Within LAK on r2SCAN geometries, an O atom (bonded to 3 Ga; 3.37 Å from the defect) at interstitial H (charge +1; as a hydroxyl; nearest metals Ga at 2.4 Å, Ga at 2.4 Å, Ga at 3.0 Å, Ga at 3.1 Å and In at 3.4 Å) in amorphous indium-gallium oxide (1:2 In:Ga) (remark: such values missed their lab check; a learned potential made the glass) is found to have a ¹⁷O quadrupole coupling C_Q (eQV_zz/h) of 6.01 MHz.